Simulation summary

KLuF4 (R-3m), (11-20) surface, 3.9 Å film
functional: PET-MAD-S 1.6 (machine-learned potential)
surface energy per unit area: 0.37 J/m²